Calculated properties

[r2SCAN meta-GGA] Fe6As2P (P-6, No. 174) (remark: doubtful: it includes the strain energy of another functional's geometry): energy of mixing from Fe2P and Fe2As in the P-62m structure = 7.613 meV/atom
[revPBE] Fe6AsP2 (P-6) (remark: doubtful: it includes the strain energy of another functional's geometry): energy of mixing from Fe2P and Fe2As in the P-62m structure = -11.64 meV/atom